{"compound": "Al1 Ga3 Ir4", "space_group": "No. 229", "method": "PET-OMAD-S (machine-learned potential)", "shear modulus (VRH average) [GPa]": 79.74, "Young's modulus (Voigt–Reuss–Hill average) [GPa]": 213.8, "highest Γ-point phonon frequency of the simulation cell [cm-1]": 293.1, "mixing energy relative to IrGa and IrAl in the Pm-3m structure [meV atom⁻¹]": 3.983, "Poisson's ratio (Voigt–Reuss–Hill average)": 0.341, "aggregate compressional wave velocity V_P [km/s]": 4.645}
{"compound": "Cd2TeSe", "space_group": "P-4m2", "method": "bond-order (force field)", "shear modulus (VRH average) [GPa]": 18.79, "Young's modulus (Voigt–Reuss–Hill average) [GPa]": 49.28, "highest Γ-point phonon frequency of the simulation cell [cm-1]": 218.4, "mixing energy relative to CdTe and CdSe in the F-43m structure [meV atom⁻¹]": 8.488, "Poisson's ratio (Voigt–Reuss–Hill average)": 0.312, "aggregate compressional wave velocity V_P [km/s]": 3.426}
{"compound": "Ba1 O9 Sn3 Sr2", "space_group": "No. 164", "method": "rigid-ion Morse (force field)", "shear modulus (VRH average) [GPa]": 92.13, "Young's modulus (Voigt–Reuss–Hill average) [GPa]": 230.6, "highest Γ-point phonon frequency of the simulation cell [cm-1]": 828.9, "Poisson's ratio (Voigt–Reuss–Hill average)": 0.251, "aggregate compressional wave velocity V_P [km/s]": 6.490, "transverse acoustic velocity v_T in polycrystalline form [km/s]": 3.740}
{"compound": "Al1 Ga1 O3", "space_group": "No. 155", "method": "MACE-MPA-0 (machine-learned potential)", "shear modulus (VRH average) [GPa]": 116.8, "Young's modulus (Voigt–Reuss–Hill average) [GPa]": 298.4, "elastic constant C11 [GPa]": 410.3, "elastic constant C12 [GPa]": 166.2, "elastic constant C13 [GPa]": 123.2, "elastic constant C33 [GPa]": 372.6}